diamond (Fd-3m) with As on 1.56% of the C sites (2.8×10²¹ cm⁻³), periodic array of neutral dopants, at the undoped r2SCAN lattice, no spin-orbit coupling; LAK on r²SCAN geometries (remark: not checked against measurements); calculated host E$_{g}$ without dopants: 4.748 eV
near-interfacial V_O defect with one H atom added, a-Al$_{2}$O$_{3}$ on a-SiO$_{2}$, 2.1 Å deep in a-Al$_{2}$O$_{3}$, measured from interface 1; HISS (remark: one site in one model; the defect moves or rebonds away from this site; includes a wider rearrangement of the stack; the same calculation in HSE06 missed its lab check); Fermi level above the amorphous Al$_{2}$O$_{3}$ VBM at which charge states +1 and -1 have equal formation energy: 5.02 eV
Sn at the coincidence boundary between Cu (111) and W (110), substituted for Cu at a distance of 3.1 Å from the interface, solute areal density 1/(1.11 nm²), lattice-matched with 10:8 surface cells at a relative rotation of 5.3°, W lattice strained -0.3% and -2.3%; DFT-r2SCAN (remark: not checked against measurements; an idealized interface, with no sites tried inside the W); segregation energy ΔE$_{seg}$ from a bulk Cu substitutional site (negative if bound): -0.21 eV
amorphous mixed oxide of indium, gallium and zinc in the atomic proportions 2:3:1, O atom (bonded to 1 In, 1 Ga and 2 Zn; 3.72 Å from the defect) at an O vacancy holding one H (charge -1; as H on metal; the missing O was bonded to 1 In, 2 Ga and 1 Zn; nearest metals Ga at 1.6 Å, Ga at 1.8 Å, Zn at 2.5 Å, In at 2.8 Å and Ga at 3.3 Å); HSE06 on r²SCAN geometries (remark: such values missed their lab check; a learned potential made the glass; metals trap two of the electrons, and in HSE06 such forms are almost never as stable as charge +1); NQCC C_Q for ¹⁷O: -1.19 MHz
ordered Hf$_{0.5}$Zr$_{0.5}$O$_{2}$ (Pc), silver atom occupying a hafnium lattice site, polar orthorhombic phase, Hf and Zr in alternate (001) planes, charge -2, spin 1/2, about C1 symmetry, nucleus: O with 1 Hf at 2.01 Å, 1 Zr at 2.10 Å and 1 Ag at 2.16 Å, 2.16 Å from the atom with the most spin; DFT-HSE06; isotropic hyperfine parameter a for ¹⁷O: -55.4 MHz; anisotropic ¹⁷O hyperfine coupling constant b (A∥ = a + 2b): -20.8 MHz; eQV_zz/h at the ¹⁷O nucleus: -3.25 MHz; electric field gradient asymmetry parameter: 0.79; Voronoi spin population of the atom: 0.125 electrons; s-projected spin magnetization within the atom's PAW sphere: 0.007 electrons
gas-phase dissociative ionization e⁻ + MnCp(CO)(CNMe) → MnCp(CNMe)⁺ + CO + 2 e⁻, CNMe: methyl isocyanide; PBE0-D3(BJ)//ωB97X-D3(BJ) (remark: not checked against measurements; a ground state's spin is unsure); thermodynamic threshold energy at 0 K: 6.07 eV
hydroxyl-covered β-Ga$_{2}$O$_{3}$(010) slab with 5.8 terminal and 5.8 bridging OH per nm² of surface, Ga atom (in C2H6GaO3; bonded to O and C, and to 2 O of the surface) of the adsorbed product of the step O-GaMe2* + O3 → O-GaMe(OOOMe)* (earlier: GaMe3 binds at O-H and loses Me as CH4), adsorbate coverage of 0.73 per nm²; r²SCAN ΔSCF on r²SCAN+rVV10 geometries (remark: not checked against measurements; the product may have lower forms); Ga 2p3/2 binding energy shift relative to Ga bonded to 3 C in gas-phase trimethylgallium: -0.19 eV; ΔE$_{IS}$(Ga 2p3/2) relative to Ga bonded to 3 C in gaseous GaMe3: 0.62 eV; ΔE$_{FS}$, final-state Ga 2p3/2 shift relative to Ga with 3 C neighbors in free Ga(CH3)3: -0.81 eV
H-terminated AlN(0001), reaction AlCH3(g) + H* → AlH(CH3)* (insertion in a surface bond) at a surface Al atom, 3/4 ML H, 1.00 nm² supercell; transition-state theory on rev-vdW-DF2//r²SCAN+rVV10 (remark: not checked against measurements); log10(k/s⁻¹) from the adsorbed state at 1100 °C: 8.3; log10(k/s⁻¹) from the adsorbed state at 1350 °C: 9.0; log10(k/s⁻¹) from the adsorbed state at 1600 °C: 9.6
Ga–P bond oxidation in GaCl$_{2}$(H$_{2}$O)-PH$_{2}$ (GaP cluster model) by aqueous H$_{2}$O$_{2}$, 1 M etchant, +3 explicit H2O, multi-step oxidation; ωB97M-V/SMD//B3LYP-D4 (remark: this method missed its lab check; the change with temperature is unreliable; B3LYP-D4 and ωB97M-V disagree, so the saddle may be misplaced; probably too high, as this functional overestimates saddles with a long O-O bond; the metal has fewer neighbors than in many solids, so may react far more easily than its film; the metal may hold too few waters; ωB97M-V's barriers on metals are below measured ones); log10 k (Eyring, per bond, k in s⁻¹, 80 °C, 1 M etchant): -3.8
excess bromine atom in a-Ti$_{35}$Si$_{22}$N$_{43}$, no ZPVE, mean of per-cell values; RPBE on rescaled r²SCAN geometries (remark: not checked against measurements; a site's energy may be too low, if the glass itself settled; a saddle's energy may be too low, if the glass itself settled; a most stable site has a host atom moved to another place, and a lower one may have been missed; leaves out a cell with no converged saddle; for H in metallic glasses such barriers are mostly above the measured ones; a learned potential made the glass); diffusion activation energy: 4.72 eV
rutile TiO2 (P42/mnm), Tc on Ti's site, charge 0, spin 3/2, about D2h symmetry, nucleus: Ti with 6 O at 1.92 to 1.99 Å, 3.57 Å from the atom with the most spin, mean of 4 alike; r²SCAN on HSE06 geometries (remark: hardly checked against measurements for such a metal; in a test radical the isotropic part was over 25% off the all-electron value); isotropic hyperfine parameter a for ⁴⁷Ti: -1.16 MHz; dipolar hyperfine constant T for ⁴⁷Ti (A∥ = a$_{iso}$ + 2T): -0.21 MHz
α-cristobalite SiO$_{2}$(101) surface with 4.9 single silanol groups per nm², band of the O-H stretch of OH bonded to Si and Y (one mode per cell) at the reacting site before the step Y-O-H* + HfCl4 → Y-O-HfCl3* + HCl (earlier: YCp3 binds at O-H and loses Cp as CpH, then H2O replaces the grafted group's Cp with OH, releasing CpH (twice)), 1.6 nm² per periodic cell; r²SCAN+rVV10 (remark: not checked against measurements; one OH had gained or lost an atom beforehand, which the equation doesn't show; noisy force constants); surface-normal component of the infrared intensity per cell: 32 km/mol
ZrS$_{2}$-supported SnSSe layer (S-Sn-Se bottom to top) in AbC BcA registry, stacking sequence read from the bottom up, capital letters denote anions, lattice-matched by strain; r²SCAN+rVV10 (remark: not checked against measurements); interlayer sliding energy measured from the AbC AbC registry: 14.11 meV per unit cell; interlayer spacing d (between the facing atomic planes): 3.103 Å; electrostatic potential jump from the vacuum below to the vacuum above: 257.2 mV; rigid-layer shear (C) mode frequency: 14.5 1/cm; rigid-layer compressional mode frequency: 33.2 1/cm; Δn$_{e}$ transferred from the lower to the upper layer: 1.27 ×10¹² cm⁻²
surface reaction Al(CH$_{3}$CH(CH$_{2}$)CH$_{3}$)2(Me-amd)(ads) → Al(CH$_{3}$CH(CH$_{2}$)CH$_{3}$)(Me-amd)(ads) + CH$_{3}$CH(CH$_{2}$)CH$_{3}$(ads) on Al/Ru-terminated RuAl(110), Me-amd: N,N'-dimethylacetamidinate; rev-vdW-DF2 (remark: this method missed its lab check); E$_{TS}$ − E$_{IS}$, with the adsorbed reactant as initial state: 0.43 eV; E$_{a}$,app (from the gas-phase reactant): -2.21 eV
isolated Zn adatom on the bare ZrN(100) surface; r²SCAN+rVV10 (remark: this method missed its lab check on barriers; the program warned about an electronic state); E$_{d}$ (hopping, easiest direction): 0.215 eV
zinc-blende cadmium telluride, titanium interstitial, μ$_{i}$ = μ$_{i}$(pure element) for every species; r²SCAN+rVV10 with HSE06 band edges (remark: a lower state may be missing; not checked against measurements); formation energy for E$_{F}$ in the middle of the band gap: 0.80 eV; stable charge state q at midgap E$_{F}$: 2 e